compound & system & theory & remark & result \\
\hline
Ga-site vacancy close to the interface of SiO₂ on the polar GaN faces & d = 5.9 Å from interface 1 into GaN, (0001) Ga-face of GaN abutting SiO₂, NN: 4 N & HSE & one site in one model; the defect moves or rebonds away from this site; not converged with the cell's size; an unsure charge correction; this method missed its lab check & defect level above the GaN VBM for a change of charge from +4 to +3 with atoms frozen in the initial-state geometry 0.85 eV; reorganization energy in the final charge state, q = +4 → +3 0.68 eV; defect level above the GaN VBM for a change of charge from +3 to +4 with atoms frozen in the initial-state geometry -0.52 eV; reorganization energy in the final charge state, q = +3 → +4 0.69 eV; 1D configuration coordinate offset ΔQ, charge states +4/+3 2.3 amu^½ Å \\
V_Ga near the HfO₂/GaN(0001) interface & d = 6.1 Å from interface 1 into GaN, (0001) Ga-face of GaN abutting HfO₂, NN: 4 N & HSE & one site in one model; a metastable level; the defect moves or rebonds away from this site; a broken-symmetry spin state; this method missed its lab check; includes rebonding & defect level above the GaN VBM for a change of charge from +2 to +1 with atoms frozen in the initial-state geometry 2.05 eV; reorganization energy in the final charge state, q = +2 → +1 0.71 eV; 1D configuration coordinate offset ΔQ, charge states +2/+1 12.4 amu^½ Å \\